First-principles data

With HSE06 on r²SCAN geometries, we obtain for an O atom (bonded to 2 Ga and 1 Zn at 1.82 to 1.95 Å) in amorphous Ga-Zn mixed oxide with a molar Ga-to-Zn ratio of 2:1 (defect-free, quenched sample 5) (remark: such values missed their lab check; a learned potential made the glass) a NQCC C_Q for ¹⁷O of 5.39 MHz.
With DFT (r2SCAN), we obtain for an O atom (bonded to 1 In, 1 Ga and 2 Zn; 3.01 Å from the defect) at an O vacancy (charge 0; the missing O was bonded to 2 In and 1 Ga; nearest metals In at 1.3 Å, In at 1.8 Å, Ga at 2.9 Å, Zn at 3.3 Å and Zn at 3.5 Å) in amorphous oxide with a metal composition of In:Ga:Zn = 1:3:2 (remark: such values missed their lab check; a learned potential made the glass) a NQCC C_Q for ¹⁷O of -3.65 MHz and a quadrupolar asymmetry of 0.65.
With DFT (r2SCAN), we obtain for an O atom (bonded to 1 In and 2 Ga; 2.68 Å from the defect) at interstitial H (charge -1; as H on metal; nearest metals Ga at 1.5 Å, In at 2.3 Å, Ga at 2.3 Å, Ga at 3.5 Å and Ga at 3.5 Å) in amorphous In-Ga mixed oxide with a molar In-to-Ga ratio of 1:5 (remark: such values missed their lab check; a learned potential made the glass; usually not the lowest form at this charge; includes a lasting rearrangement of the glass) a NQCC C_Q for ¹⁷O of 4.58 MHz and a quadrupolar asymmetry of 0.76.
With LAK on r²SCAN geometries, we obtain for an O atom (bonded to 1 In and 2 Zn; to 2 In and 2 Zn without the defect; 3.85 Å from the defect) at interstitial H (charge -1; as a hydroxyl; nearest metals Ga at 2.4 Å, Zn at 2.5 Å, In at 2.6 Å, In at 2.8 Å and In at 2.9 Å) in amorphous oxide with a metal composition of In:Ga:Zn = 3:1:1 (remark: such values missed their lab check; a learned potential made the glass; it may ionize in a larger cell; metals trap two of the electrons, and in HSE06 such forms are almost never as stable as charge +1; includes a lasting rearrangement of the glass; the sign means little, as η is near 1) a NQCC C_Q for ¹⁷O of 1.73 MHz.
With LAK on r²SCAN geometries, we obtain for an O atom (bonded to 2 Ga and 1 Zn; 1.93 Å from the defect) at interstitial H (charge -1; as a hydroxyl; nearest metals Zn at 2.6 Å, In at 2.7 Å, Ga at 2.8 Å, In at 2.9 Å and In at 2.9 Å) in amorphous oxide with a metal composition of In:Ga:Zn = 5:1:6 (remark: such values missed their lab check; a learned potential made the glass; it may ionize in a larger cell; metals trap two of the electrons, and in HSE06 such forms are almost never as stable as charge +1) a NQCC C_Q for ¹⁷O of 4.51 MHz.
Calculations on an O atom (bonded to 3 In at 2.05 to 2.22 Å) in glassy In2O3 (defect-free, quenched sample 6) with DFT (r2SCAN) (remark: such values missed their lab check; a learned potential made the glass) yield a NQCC C_Q for ¹⁷O of 4.10 MHz and a quadrupolar asymmetry of 0.29.
With LAK on r²SCAN geometries, we obtain for an O atom (bonded to 1 In and 2 Ga; 2.70 Å from the defect) at an O vacancy holding one H (charge +1; as H on metal; the missing O was bonded to 3 Ga and 1 Zn; nearest metals Ga at 1.8 Å, Ga at 2.0 Å, Ga at 2.4 Å, Zn at 2.6 Å and Ga at 3.6 Å) in amorphous oxide with a metal composition of In:Ga:Zn = 1:4:1 (remark: such values missed their lab check; a learned potential made the glass) a NQCC C_Q for ¹⁷O of 5.24 MHz.
Calculations on an O atom (bonded to 3 In; to 3 In and 1 Ga without the defect; 2.87 Å from the defect) at an O vacancy with one H 4.2 Å away (charge -1; as H on metal; the missing O was bonded to 1 In and 2 Ga; the metals nearest to the vacant site are Zn at 1.7 Å, In at 1.8 Å, In at 2.3 Å, In at 2.4 Å and Ga at 3.5 Å) in amorphous oxide with a metal composition of In:Ga:Zn = 4:1:1 with LAK on r²SCAN geometries (remark: such values missed their lab check; a learned potential made the glass; metals trap two of the electrons, and in HSE06 such forms are almost never as stable as charge +1; the sign means little, as η is near 1) yield a NQCC C_Q for ¹⁷O of 2.83 MHz.
With DFT (r2SCAN), we obtain for an O atom (bonded to 1 In, 1 Ga and 1 Zn; to 1 In, 1 Ga and 2 Zn without the defect; 3.72 Å from the defect) at interstitial H (charge +1; as a hydroxyl; nearest metals Zn at 2.3 Å, Zn at 2.5 Å, Ga at 2.7 Å, Ga at 3.0 Å and In at 3.0 Å) in amorphous phase of InGaZnO4 (270 K/ps quench) (remark: such values missed their lab check; a learned potential made the glass) a NQCC C_Q for ¹⁷O of 3.36 MHz and a quadrupolar asymmetry of 0.46.
With LAK on r²SCAN geometries, we obtain for an O atom (bonded to 2 Ga and 1 Zn; 2.94 Å from the defect) at an O vacancy holding one H (charge +1; as H on metal; the missing O was bonded to 3 Ga; nearest metals Ga at 1.8 Å, Ga at 2.1 Å, Ga at 2.9 Å, Ga at 3.1 Å and Ga at 3.7 Å) in amorphous Ga-Zn mixed oxide with a molar Ga-to-Zn ratio of 5:1 (remark: such values missed their lab check; a learned potential made the glass; includes a lasting rearrangement of the glass) a NQCC C_Q for ¹⁷O of 5.21 MHz.
With HSE06 on r²SCAN geometries, we obtain for an O atom (bonded to 1 Ga and 2 Zn; 2.76 Å from the defect) at an O vacancy holding one H (charge -1; as H on metal; the missing O was bonded to 2 In and 1 Ga; nearest metals In at 1.6 Å, Ga at 2.4 Å, In at 2.4 Å, Ga at 2.8 Å and Zn at 3.1 Å) in amorphous oxide with a metal composition of In:Ga:Zn = 2:3:1 (remark: such values missed their lab check; a learned potential made the glass; metals trap two of the electrons, and in HSE06 such forms are almost never as stable as charge +1) a NQCC C_Q for ¹⁷O of 5.63 MHz.
With DFT (r2SCAN), we obtain for an O atom (bonded to 2 In and 1 Zn; to 2 In and 2 Zn without the defect; 3.93 Å from the defect) at an O vacancy holding one H (charge -1; as H on metal; the missing O was bonded to 1 In, 1 Ga and 2 Zn; nearest metals Zn at 1.6 Å, Zn at 1.8 Å, Ga at 2.2 Å, In at 2.3 Å and Zn at 2.6 Å) in amorphous oxide with a metal composition of In:Ga:Zn = 1:3:6 (remark: such values missed their lab check; a learned potential made the glass; it may ionize in a larger cell; metals trap two of the electrons, and in HSE06 such forms are almost never as stable as charge +1) a NQCC C_Q for ¹⁷O of 4.45 MHz and a quadrupolar asymmetry of 0.82.
Calculations on an O atom (bonded to 3 Ga; 3.33 Å from the defect) at interstitial H (charge -1; as a hydroxyl; nearest metals Zn at 2.2 Å, Zn at 2.4 Å, Ga at 2.5 Å, Ga at 3.0 Å and Ga at 3.0 Å) in amorphous Ga-Zn mixed oxide with a molar Ga-to-Zn ratio of 1:1 with DFT (r2SCAN) (remark: such values missed their lab check; a learned potential made the glass; metals trap two of the electrons; includes a lasting rearrangement of the glass) yield a NQCC C_Q for ¹⁷O of 5.48 MHz and a quadrupolar asymmetry of 0.39.
Calculations on an O atom (neighbours Zn at 1.97 Å (which has 4 O), Zn at 2.01 Å (4 O), In at 2.15 Å (6 O), Zn at 2.20 Å (4 O); 3.18 Å from the defect) at an O vacancy (charge 0; the missing O was bonded to 2 In and 2 Zn; nearest metals In at 1.7 Å, Zn at 2.1 Å, Zn at 2.4 Å, In at 2.6 Å and Zn at 3.2 Å) in amorphous In-Zn oxide (In:Zn = 1:2) with DFT (r2SCAN) (remark: such values missed their lab check; a learned potential made the glass; it may ionize in a larger cell) yield a NQCC C_Q for ¹⁷O of -1.68 MHz and a quadrupolar asymmetry of 0.62.
Calculations on an O atom (bonded to 1 Ga and 3 Zn; 3.26 Å from the defect) at interstitial H (charge +1; as a hydroxyl; nearest metals Zn at 2.4 Å, Ga at 2.5 Å, Zn at 2.6 Å, Ga at 2.6 Å and Zn at 2.8 Å) in amorphous Ga-Zn mixed oxide with a molar Ga-to-Zn ratio of 1:5 with LAK on r²SCAN geometries (remark: such values missed their lab check; a learned potential made the glass) yield a NQCC C_Q for ¹⁷O of 2.44 MHz.
Calculations on an O atom (bonded to 2 In and 1 Zn; 3.94 Å from the defect) at interstitial H (charge +1; as a hydroxyl; nearest metals In at 2.7 Å, In at 2.8 Å, Zn at 2.8 Å, In at 2.9 Å and In at 3.1 Å) in amorphous In-Zn mixed oxide with a molar In-to-Zn ratio of 2:1 with HSE06 on r²SCAN geometries (remark: such values missed their lab check; a learned potential made the glass) yield a NQCC C_Q for ¹⁷O of 4.50 MHz.
Calculations on an O atom (bonded to 3 In at 2.07 to 2.10 Å) in amorphous oxide with a metal composition of In:Ga:Zn = 10:1:1 (defect-free, quenched sample 5) with DFT (r2SCAN) (remark: such values missed their lab check; a learned potential made the glass) yield a NQCC C_Q for ¹⁷O of 5.57 MHz and a quadrupolar asymmetry of 0.14.
Calculations on an O atom (bonded to 1 In, 1 Ga and 2 Zn at 1.87 to 2.21 Å) in amorphous oxide with a metal composition of In:Ga:Zn = 2:1:3 (defect-free, quenched sample 4) with DFT (r2SCAN) (remark: such values missed their lab check; a learned potential made the glass) yield a NQCC C_Q for ¹⁷O of -2.34 MHz and a quadrupolar asymmetry of 0.46.
Calculations on an O atom (bonded to 3 Ga at 1.84 to 2.13 Å) (the lower in coupling of 2 such) in glassy Ga2O3 (defect-free, quenched sample 7) with DFT (r2SCAN) (remark: such values missed their lab check; a learned potential made the glass; the sign means little, as η is near 1) yield a NQCC C_Q for ¹⁷O of -5.12 MHz and a quadrupolar asymmetry of 0.98.
With DFT (r2SCAN), we obtain for an O atom (neighbours Ga at 2.01 Å (which has 5 O), In at 2.12 Å (5 O), In at 2.16 Å (5 O), In at 2.32 Å (5 O); 2.4 Å from the defect) at an O vacancy (charge +2; the missing O was bonded to 1 In and 2 Ga; nearest metals Ga at 1.9 Å, Ga at 2.1 Å, In at 2.4 Å, In at 3.4 Å and In at 3.6 Å) in amorphous In-Ga oxide (In:Ga = 1:1) (remark: such values missed their lab check; a learned potential made the glass) a NQCC C_Q for ¹⁷O of -1.68 MHz and a quadrupolar asymmetry of 0.71.
Calculations on an O atom (neighbours Ga at 1.80 Å (which has 4 O), Ga at 1.92 Å (4 O), In at 2.22 Å (6 O); 3.12 Å from the defect) at an O vacancy (charge 0; the missing O was bonded to 3 Ga; nearest metals Ga at 1.5 Å, Ga at 1.6 Å, Ga at 2.6 Å, In at 3.1 Å and Ga at 3.4 Å) in amorphous In-Ga mixed oxide with a molar In-to-Ga ratio of 1:2 with HSE06 on r²SCAN geometries (remark: such values missed their lab check; a learned potential made the glass) yield a NQCC C_Q for ¹⁷O of -4.64 MHz and a quadrupolar asymmetry of 0.80.
With LAK on r²SCAN geometries, we obtain for an O atom (bonded to 3 In and 1 Zn; 3.70 Å from the defect) at an O vacancy (charge +2; the missing O was bonded to 2 In, 1 Ga and 1 Zn; nearest metals In at 2.0 Å, Ga at 2.1 Å, In at 2.6 Å, Zn at 2.8 Å and Zn at 3.2 Å) in amorphous oxide with a metal composition of In:Ga:Zn = 3:1:2 (remark: such values missed their lab check; a learned potential made the glass; includes a lasting rearrangement of the glass) a NQCC C_Q for ¹⁷O of 1.56 MHz.
With HSE06 on r²SCAN geometries, we obtain for an O atom (bonded to 4 Zn; 2.59 Å from the defect) at an O vacancy holding two H (charge 0; as two H on metals; the missing O was bonded to 2 In and 2 Zn; nearest metals Zn at 2.1 Å, Zn at 2.1 Å, In at 2.2 Å, In at 2.8 Å and Zn at 3.2 Å) in amorphous In-Zn mixed oxide with a molar In-to-Zn ratio of 1:5 (remark: such values missed their lab check; a learned potential made the glass) a NQCC C_Q for ¹⁷O of -2.06 MHz.
With HSE06 on r²SCAN geometries, we obtain for an O atom (bonded to 1 In and 2 Ga at 1.88 to 2.22 Å) in amorphous In-Ga mixed oxide with a molar In-to-Ga ratio of 2:1 (defect-free, quenched sample 7) (remark: such values missed their lab check; a learned potential made the glass) a NQCC C_Q for ¹⁷O of 2.96 MHz.